TaNbN2 (space group P-6)
functional: MACE-MPA-0 (machine-learned potential)
lowest optical phonon at the zone centre (negative if imaginary): -41.78 cm⁻¹

cubic SrZrO3 (space group Pm-3m, No. 221)
functional: WC
remark: doubtful: it includes the strain energy of another functional's geometry
formation energy: -3.3 eV/atom
expt.: SrZrO3 (Pnma): formation enthalpy = -1767.3 kJ/mol (298 K)